First-principles data

r2SCAN+rVV10 run on Pb₃CdSSe₃ (space group Imm2, #44), 2D form, thickness 1 layer (remark: doubtful) finished: CBM depth below vacuum = 3.32 eV
r2SCAN+D3(BJ)-ATM run on (110) La₄AgIn surface (space group P4/mmm, #123), 5.5 Å slab finished: specific surface energy = 0.81 J m-2
PET-OMat-S (machine-learned potential) run on Cu₂MoSe₄ (space group I-42m, #121), point defect V(Mo)⁰, 35-atom simulation cell, with respect to the elemental phases (remark: doubtful: it includes the strain energy of another functional's geometry) finished: formation energy = 2.86 eV
DFT-PBEsol run on Hf₅TiTe₆ (space group P-62m, #189) finished: atomic volume = 22.4 Å³/atom
DFT-r2SCAN run on (110) Nb₂CrMn surface (space group Fm-3m, #225), 4.3 Å slab finished: average DOS within approximately ±0.2 eV of the Fermi level = 0.871 states/eV per atom, spin polarization P close to the Fermi level = -17.08 %, maximum local spin moment = 3.069 μ_B
BLYP run on V5Cr4Ni (space group P4/mmm), (110) surface, 6.1 Å film finished: electron work function = 4.05 eV
DFT-HSE06 run on (110) Zr₄NiZn₃ surface (space group P4/mmm, #123), 6.9 Å slab finished: theoretical E_g = 0.00 eV
HSE06@PBE run on ellisite (Tl3AsS3) (space group R3m) finished: theoretical E_g = 1.65 eV